Computed values

Pt$_{3}$SeS$_{3}$Te$_{2}$ [P3m1] (P3m1 ordered phase, 33% dissimilar pairs) was studied in OFR2, where its theoretical energy band gap equals 0.00 eV.

CaAu4In2Sn [R-3m] was studied in HSEsol+SOC (remark: doubtful: it relaxed to a cell whose proportions differ from the given one's by over 8%), where its theoretical energy band gap equals 0.00 eV.

lanthanum yttrium oxide (LaYO$_{3}$) [P$\bar{6}$m2] was studied in LDA, where its theoretical energy band gap equals 1.65 eV.

Within evGW0@r2SCAN, ZnCd$_{6}$MgS$_{8}$ [P$\bar{4}$2m] (at 4 GPa) is found to have a theoretical energy band gap of 2.84 eV.